| Formula | Space group | Theory | Result |
|---|---|---|---|
| BaPd5Ga3 | Cmcm | r2SCAN | Ga 4p orbital occupancy per atom 2.1; centre of gravity of the occupied Ga 4p states with respect to the Fermi energy -3.04 eV |
| Ba<sub>3</sub>Lu<sub>2</sub>O<sub>5</sub>Te | P4/mmm, tetragonal | r2SCAN | Ba 5p orbital occupancy per atom 5.9; Ba 5p-band center vs. VBM (occupied states) -12.29 eV; Lu 5d orbital occupancy per atom 1.4; Lu 5d-band center vs. VBM (occupied states) -3.18 eV; Lu 4f orbital occupancy per atom 14; Lu 4f-band center vs. VBM (occupied states) -2.67 eV |